Calculated properties

rSCAN gives elpasolite Cs2NaYBr6 (Fm-3m, cubic) (+1.6% biaxial strain parallel to (001)) (remark: doubtful) a mh* (harmonic average over directions) of 1.439 m_e.